Simulation summary

Task: estimate the r2SCAN+rVV10 result for orthorhombic As1 Ge1 Te1 (space group Pnna).
Answer: mean atomic volume 29.5 Å^3/atom

Q: What does r2SCAN give for monoclinic Be2 F5 Na1 (space group C2)?
A: The mean atomic volume is 12.2 Å^3/atom.

Q: What does r2SCAN+U give for monoclinic Cr1 Cu2 F9 Tl3 (space group C2/m)?
A: The mean atomic volume is 14.6 Å^3/atom.

Q: What does r2SCAN give for VFeRu2 (space group Fm-3m)?
A: The mean atomic volume is 13.3 Å^3/atom.

Q: What does r2SCAN give for trigonal In1 Nb3 V8 (space group P3m1)?
A: The mean atomic volume is 15.2 Å^3/atom.

Task: estimate the r2SCAN result for tetragonal Ba1 F8 La1 Rb2 (space group I-4m2).
Answer: mean atomic volume 19.9 Å^3/atom

Q: What does r2SCAN+U give for orthorhombic K3 O7 Si2 V1 (space group Cmcm)?
A: The mean atomic volume is 13.7 Å^3/atom.

Task: estimate the r2SCAN+U+rVV10 result for monoclinic Cl3 Co1 Na1 (space group C2/c).
Answer: mean atomic volume 25.1 Å^3/atom